Simulation summary

Calculations on trigonal AcLiSbH (No. 156) with hybrid DFT (HSE06) yield a static permittivity of 18.5.